According to r2SCAN, HfTaNb4 in P2/m has a net magnetization of 0.00 μ_B/atom.